wolframite-type MnMoO4 (space group P2/c) | r²SCAN+DMFT at 600 K | magnetic ions' share of the states at the poorer edge of the gap by DMFT, taken as 0 if there is no gap or a wide band sets it 1 %
SeO2 (space group P42/mbc, #135) | diffusion Monte Carlo on cohesion (with LDA's fixed nodes, against r²SCAN) | correction by diffusion Monte Carlo to the cohesive energy -0.12 eV per atom
Nb2C (space group Pbcn, #60) | r2SCAN | formation energy -0.57 eV per atom; vs experimental value: Nb2C (α, orthorhombic): formation enthalpy -186.3 kJ/mol
Ca3LaSb3 (100) surface (space group P213, #198) | r²SCAN+rVV10 | ionization energy 4.24 eV
Ba3As2P (space group P-62m, #189) | r²SCAN+rVV10 | volume 34.7 Å³ per atom
Cs2HfS3 (space group Cmcm, #63) | the RPA on formation and cohesion (on r²SCAN's orbitals) | formation energy by the RPA -1.75 eV per atom
Y3Pd4As4 (space group Immm, #71) | r2SCAN | magnetic moment 0.00 μB per atom
KLiS (space group P4/nmm, #129) | AFQMC on cohesion (against r²SCAN+rVV10) | correction by AFQMC to the cohesive energy -0.04 eV per atom